r2SCAN+rVV10 predicts that the band of the Si-O stretch of OH bonded to Si (mixed with the motion of the slab's own bonds; 2 modes per cell) at the reacting site before the step O-HfI3* + H2S → O-HfI2(SH)* + HI (earlier: HfI4 binds at O-H and loses I as HI) on α-cristobalite SiO2(101) with 4.9 single silanols per nm² (1.6 nm² cell) (remark: such values missed their lab check in r2SCAN+rVV10) has a harmonic wavenumber (intensity-weighted mean) of 975 cm-1 and a harmonic wavenumber with D in place of H of 952 cm-1.